When the decomposition of surface-bound CH3CH(CH3)CH2C(CH3)CH3 to surface-bound CH3CH(CH3)CHC(CH3)CH3 and hydrogen adatom on Ru(10-11) is calculated with rev-vdW-DF2, the C-H distance in the transition state (breaking bond) is 1.47 Å, the magnitude of the transition state's imaginary frequency (rigid slab) is 626 cm-1, the net Bader charge on the adsorbate in the transition state is -0.14 e and the zero-point correction to the forward barrier is -0.11 eV.